crystal	system	theory	remark	initial-state O 1s binding-energy shift (relative to its element's mean in the defect-free film) [eV]	initial-state O 1s binding-energy shift (relative to the same atom without the defect) [eV]
low-density a-InGaZnO4 model with ρ = 5.24 g·cm⁻³	O atom (bonded to 2 In and 1 Zn; 3.54 Å from the defect) at interstitial H (charge -1; as a hydroxyl; nearest metals Ga at 2.4 Å, Zn at 2.8 Å, In at 2.9 Å, Ga at 3.0 Å and Ga at 3.2 Å)	r2SCAN meta-GGA	not checked against measurements; a learned potential made the glass; it may ionize in a larger cell; metals trap two of the electrons, and in HSE06 such forms are almost never as stable as charge +1; includes a lasting rearrangement of the glass; without the cell's charged background, about 0.2 eV higher per unit of positive charge; with the core hole its sign may differ	-0.59	-0.60